We ran r2SCAN+rVV10 on an Al atom (bonded to 3 N, and to Ir of the surface) of intact adsorbed Al(NMe2)3 on clean Ir(111) (coverage 0.98 × 10¹⁴ cm⁻²) and found that its shortest Al–N bond length is 1.81 angstrom, its largest bond length d(Al–N) is 1.93 angstrom, its adsorbate–surface Al–Ir bond length is 2.50 angstrom and its Δz above the uppermost heavy atom of the adsorbate-free surface is 2.2 angstrom.